We ran DD-RSH-CAM with spin-orbit coupling on CsLaSe2 (R-3m) and found that its calculated Eg^dir − Eg (DD-RSH-CAM) is 0.35 eV.
We ran DD-RSH-CAM with spin-orbit coupling on Ga4AlAs5 (Cmc21) and found that its calculated Eg^dir − Eg (DD-RSH-CAM) is 0.00 eV.
When CsAlSe2 (C2/c) is calculated with DD-RSH-CAM with spin-orbit coupling, the calculated Eg^dir − Eg (DD-RSH-CAM) is 0.02 eV.
When Ca2PbI6 (P-31m) is calculated with DD-RSH-CAM with spin-orbit coupling, the calculated Eg^dir − Eg (DD-RSH-CAM) is 0.00 eV.
We ran DD-RSH-CAM with spin-orbit coupling on LiAgF6 (P-31c) and found that its calculated Eg^dir − Eg (DD-RSH-CAM) is 0.08 eV.
We ran DD-RSH-CAM with spin-orbit coupling on MgCd2I6 (P-31m) and found that its calculated Eg^dir − Eg (DD-RSH-CAM) is 0.10 eV.
We ran DD-RSH-CAM with spin-orbit coupling on Ba11Te3Se6F4 (R-3m) and found that its calculated Eg^dir − Eg (DD-RSH-CAM) is 0.52 eV.
We ran DD-RSH-CAM with spin-orbit coupling on tetragonal BiOBr (P4/nmm) and found that its calculated Eg^dir − Eg (DD-RSH-CAM) is 0.21 eV.